DFT results

Within r²SCAN-D4//ωB97X-D3(BJ), the gas-phase ligand exchange BCl2CH3 + Al(CH3)3 → BCl(CH3)2 + Al(CH3)2Cl (remark: not checked against measurements) is found to have an enthalpy of reaction at 298 K of -97.0 kJ/mol.
Within ωB97M-V//ωB97X-D3(BJ), the gas-phase insertion SiH2I2 + GeH2 → GeH2ISiH2I is found to have an enthalpy of reaction at 298 K of -174.1 kJ/mol, a ΔrG(100 °C, 1 bar) of -116.4 kJ/mol, a ΔrG(200 °C, 1 bar) of -100.3 kJ/mol, a ΔrG(300 °C, 1 bar) of -84.2 kJ/mol and a ΔrG(400 °C, 1 bar) of -68.2 kJ/mol.
Within r²SCAN-D4//ωB97X-D3(BJ), the gas-phase abstraction Mo((CH3)3CN)2Cl2 + H → Mo((CH3)3CN)2Cl + HCl (remark: the same calculation in ωB97M-V missed its lab check on transition metals' reaction enthalpies) is found to have an enthalpy of reaction at 298 K of -4.0 kJ/mol.
Within PW6B95-D3(BJ)//ωB97X-D3(BJ), the gas-phase ligand exchange Ir(EtCp)(cod) + AlH3 → IrH(cod) + AlH2(EtCp) (cod: 1,5-cyclooctadiene) (remark: not checked against measurements) is found to have an enthalpy of reaction at 298 K of 137.4 kJ/mol.